Computed values

According to r²SCAN+D3(BJ), a neutral missing tellurium atom (site 1 of 3) in Zn₈SSeTe₆ (Pmm2) (supercell size: 32 atoms, reference: pure elements) has an energy of formation of 3.47 eV. At the HSE06 level, a neutral In interstitial in In5GaS8 (I-4) (28-atom cell, from the pure elements) (remark: doubtful: it includes the strain energy of another functional's geometry) shows an energy of formation of 1.67 eV. At the PBEsol level, a neutral missing molybdenum atom (site 2 of 4) in Nb₂Mo₃ (P4/mmm) (40-site supercell, μ_Mo at the Mo-rich limit) shows an energy of formation of 3.09 eV. At the mBEEF level, a neutral Ga vacancy (site 1 of 5) in Ga7AlSb8 (Pmm2) (32-atom cell, from the pure elements) (remark: doubtful: it includes the strain energy of another functional's geometry) shows an energy of formation of 2.65 eV. According to r²SCAN, a neutral arsenic-on-indium antisite defect (site 1 of 4) in ordered InAs₀.₈₇₅Sb₀.₁₂₅ (R3) (supercell size: 32 atoms, reference: pure elements) has an energy of formation of 1.28 eV. According to r²SCAN, a neutral missing germanium atom (site 4 of 6) in SnGe₁₁ (P4̄m2) (24-site supercell, μ_Ge at the Ge-rich limit) has an energy of formation of 2.74 eV. At the r²SCAN level, a neutral missing nickel atom (next to 8 Ni, 2 Ta and 2 Zn) in TaNi₆Zn (P4/mmm) (supercell size: 32 atoms, reference: pure elements) shows an energy of formation of 1.73 eV. At the HSE06 level, a neutral missing lutetium atom in RbLuO₂ (P6₃/mmc) (supercell size: 32 atoms, reference: pure elements) (remark: doubtful: it includes the strain energy of another functional's geometry) shows an energy of formation of 13.55 eV. At the PET-OMat-S+D3(BJ) (machine-learned potential) level, neutral hydrogen in an interstitial position in GaAl₆As₆Sb (Cm) (supercell size: 42 atoms, reference: pure elements) shows an energy of formation of 1.13 eV. According to r²SCAN+SOC, a neutral Zn vacancy (next to 2 La, 1 Rh and 9 Zn) in LaRhZn11 (P-1) (26-atom cell, from the pure elements) (remark: doubtful: it includes the strain energy of another functional's geometry) has an energy of formation of 1.00 eV. According to MACE-MPA-0 (machine-learned potential), a neutral H interstitial in Ir2RhGa4 (I4/mmm) (28-atom cell, from the pure elements) has an energy of formation of 0.37 eV. According to PET-OMAD-S (machine-learned potential), a neutral missing niobium atom in NbMoN (P3m1) (supercell size: 27 atoms, reference: pure elements) has an energy of formation of 2.10 eV. According to r²SCAN, a neutral missing tin atom in Pd₅Sn (R32) (24-site supercell, μ_Sn at the Sn-rich limit) has an energy of formation of 3.51 eV. At the PBEsol+D3(BJ) level, a neutral Bi vacancy (site 2 of 2) in InBi4Se7 (P-3m1) (36-atom cell, from the pure elements) (remark: doubtful: it includes the strain energy of another functional's geometry) shows an energy of formation of 3.15 eV. At the HSE06 level, a neutral missing tungsten atom (site 2 of 2) in Ti₂TaW₂N₅ (P3m1) (supercell size: 40 atoms, reference: pure elements) (remark: doubtful: it includes the strain energy of another functional's geometry) shows an energy of formation of 0.16 eV. According to r²SCAN, a neutral missing iron atom in C15 ZrFe₂ (24-site supercell, μ_Fe at the Fe-rich limit) has an energy of formation of 3.05 eV.